Calculations on the (010) surface of orthorhombic Zr4CN (No. 65) (7.7 Å film) with PBEsol yield a workfunction of 3.25 eV.
Calculations on TiSnGe4Si2O16 (Pmm2) with rigid-ion Morse (force field) yield a volume of 9.6 A^3/atom.